[DFT (r2SCAN)] CaSiTeO6 [P312], at 600 K: a-axis lattice thermal conductivity = 7.9 W/m-K, lattice thermal conductivity along [010] = 7.9 W/m-K, c-axis lattice thermal conductivity = 3.0 W/m-K
[DFT (r2SCAN)] Ho2S4Sr [Pnma], at a temperature of 300 K: lattice thermal conductivity = 2.5 W/m-K, isotopically pure lattice thermal conductivity = 2.5 W/m-K, κ_ph with boundary scattering for 100 nm grains = 1.7 W/m-K, lattice component of thermal diffusivity = 1.6 mm²/s, heat capacity at constant volume (C_v) = 1.59 MJ/(m³ K), C_v-weighted anharmonic phonon linewidth as % of frequency = 2.1
[DFT (r2SCAN)] AlFGeSr [P4/nmm], at a temperature of 300 K (remark: metallic, and in good metals electrons carry most of the heat; the lattice part leaves out scattering by electrons, so may be too high): lattice thermal conductivity = 6.5 W/m-K, isotopically pure lattice thermal conductivity = 6.6 W/m-K, κ_ph with boundary scattering for 100 nm grains = 4.7 W/m-K, lattice component of thermal diffusivity = 3.4 mm²/s, heat capacity at constant volume (C_v) = 1.92 MJ/(m³ K), C_v-weighted anharmonic phonon linewidth as % of frequency = 1.4
[r²SCAN+rVV10] TeO2 [P-1], at 300 K: a-axis lattice thermal conductivity = 1.8 W/m-K, lattice thermal conductivity along [010] = 3.0 W/m-K, c-axis lattice thermal conductivity = 2.7 W/m-K; vs lab value: TeO2 (paratellurite, P41212): thermal conductivity 3 W/(m K) (in the basal plane), thermal conductivity 3 W/(m K) (single crystal)
[DFT (r2SCAN)] AcAl3O7Sr [Cmm2], at a temperature of 300 K: lattice thermal conductivity = 3.8 W/m-K, isotopically pure lattice thermal conductivity = 3.8 W/m-K, κ_ph with boundary scattering for 100 nm grains = 2.5 W/m-K, lattice component of thermal diffusivity = 1.8 mm²/s, heat capacity at constant volume (C_v) = 2.13 MJ/(m³ K), C_v-weighted anharmonic phonon linewidth as % of frequency = 2.0
[r²SCAN+rVV10] Cu3TaTe3S [R3m], at 300 K: lattice thermal conductivity = 5.2 W/m-K, isotopically pure lattice thermal conductivity = 5.3 W/m-K, κ_ph with boundary scattering for 100 nm grains = 2.7 W/m-K, lattice component of thermal diffusivity = 3.2 mm²/s, heat capacity at constant volume (C_v) = 1.61 MJ/(m³ K), C_v-weighted anharmonic phonon linewidth as % of frequency = 1.5
[DFT (r2SCAN)] Cu4MnS7Si2 [C2], at a temperature of 600 K: a-axis lattice thermal conductivity = 2.2 W/m-K, lattice thermal conductivity along [010] = 2.0 W/m-K, c-axis lattice thermal conductivity = 2.1 W/m-K
[DFT (r2SCAN)] La2N4W [Fddd], at a temperature of 600 K: lattice thermal conductivity = 3.0 W/m-K, isotopically pure lattice thermal conductivity = 3.0 W/m-K, κ_ph with boundary scattering for 100 nm grains = 2.4 W/m-K, lattice component of thermal diffusivity = 1.3 mm²/s, heat capacity at constant volume (C_v) = 2.25 MJ/(m³ K), C_v-weighted anharmonic phonon linewidth as % of frequency = 4.3
[r²SCAN+rVV10] BaSe4TiZn [P4/nbm], at a temperature of 600 K: lattice thermal conductivity = 0.94 W/m-K, isotopically pure lattice thermal conductivity = 0.95 W/m-K, κ_ph with boundary scattering for 100 nm grains = 0.80 W/m-K, lattice component of thermal diffusivity = 0.67 mm²/s, heat capacity at constant volume (C_v) = 1.40 MJ/(m³ K), C_v-weighted anharmonic phonon linewidth as % of frequency = 4.9
[DFT (r2SCAN)] CaPt(BO3)2 [R-3], at 600 K: lattice thermal conductivity = 7.0 W/m-K, isotopically pure lattice thermal conductivity = 7.1 W/m-K, κ_ph with boundary scattering for 100 nm grains = 5.2 W/m-K, lattice component of thermal diffusivity = 2.1 mm²/s, heat capacity at constant volume (C_v) = 3.28 MJ/(m³ K), C_v-weighted anharmonic phonon linewidth as % of frequency = 2.2
[DFT (r2SCAN)] orthorhombic yttrium fluoride, at a temperature of 600 K: a-axis lattice thermal conductivity = 2.8 W/m-K, lattice thermal conductivity along [010] = 2.7 W/m-K, c-axis lattice thermal conductivity = 1.8 W/m-K
[r²SCAN+rVV10] CrSTe [P3m1], at a temperature of 300 K (remark: metallic, and in good metals electrons carry most of the heat; the lattice part leaves out scattering by electrons, so may be too high): lattice thermal conductivity = 4.9 W/m-K, isotopically pure lattice thermal conductivity = 5.0 W/m-K, κ_ph with boundary scattering for 100 nm grains = 3.5 W/m-K, lattice component of thermal diffusivity = 2.8 mm²/s, heat capacity at constant volume (C_v) = 1.74 MJ/(m³ K), C_v-weighted anharmonic phonon linewidth as % of frequency = 1.9
[DFT (r2SCAN)] mullite-type Al2Bi2Ga2O9, at a temperature of 600 K: a-axis lattice thermal conductivity = 2.8 W/m-K, lattice thermal conductivity along [010] = 3.2 W/m-K, c-axis lattice thermal conductivity = 3.9 W/m-K
[DFT (r2SCAN)] As2BaO8Zn2 [R-3], at a temperature of 300 K: lattice thermal conductivity = 2.3 W/m-K, isotopically pure lattice thermal conductivity = 2.3 W/m-K, κ_ph with boundary scattering for 100 nm grains = 1.9 W/m-K, lattice component of thermal diffusivity = 0.94 mm²/s, heat capacity at constant volume (C_v) = 2.41 MJ/(m³ K), C_v-weighted anharmonic phonon linewidth as % of frequency = 3.3
[r²SCAN+rVV10] CoCrS2 [P-4m2], at a temperature of 300 K (remark: metallic, and in good metals electrons carry most of the heat; the lattice part leaves out scattering by electrons, so may be too high): a-axis lattice thermal conductivity = 34 W/m-K, lattice thermal conductivity along [010] = 34 W/m-K, c-axis lattice thermal conductivity = 3.1 W/m-K
[DFT (r2SCAN)] Lu2MnS4 [Fd-3m], at a temperature of 600 K: lattice thermal conductivity = 3.6 W/m-K, isotopically pure lattice thermal conductivity = 3.6 W/m-K, κ_ph with boundary scattering for 100 nm grains = 1.9 W/m-K, lattice component of thermal diffusivity = 2.1 mm²/s, heat capacity at constant volume (C_v) = 1.75 MJ/(m³ K), C_v-weighted anharmonic phonon linewidth as % of frequency = 3.9